DFT results

With MACE-MPA-0 (machine-learned potential), we obtain for TiVSi4 (#13) (remark: without LO-TO splitting) a maximum zone-center phonon frequency (no LO-TO splitting) of 412 1/cm.
With PET-OMat-S+D3(BJ) (machine-learned potential), we obtain for a two-dimensional crystal of beta-InSe (#194) (1L) (remark: without LO-TO splitting) a maximum zone-center phonon frequency (no LO-TO splitting) of 223 1/cm.